Simulation summary

With DFT-r2SCAN, we obtain for Y4SeS3 (Pm-3m) an avg. Bader vol. (Y) of 15.5 Å³, an avg. Bader vol. (Se) of 29.5 Å³ and an avg. Bader vol. (S) of 27.6 Å³.
With r2SCAN+rVV10, we obtain for Ca2Cs3PaTe6 (C2/m) an avg. Bader vol. (Cs) of 40.4 Å³, an avg. Bader vol. (Ca) of 15.2 Å³, an avg. Bader vol. (Pa) of 22.3 Å³ and an avg. Bader vol. (Te) of 50.9 Å³.
With r2SCAN+rVV10, we obtain for BrLaPo (Pnma) an avg. Bader vol. (La) of 22.7 Å³, an avg. Bader vol. (Po) of 42.5 Å³ and an avg. Bader vol. (Br) of 29.3 Å³.
With DFT-r2SCAN, we obtain for B3RhV (Cmcm) an avg. Bader vol. (V) of 8.2 Å³, an avg. Bader vol. (Rh) of 12.8 Å³ and an avg. Bader vol. (B) of 7.3 Å³.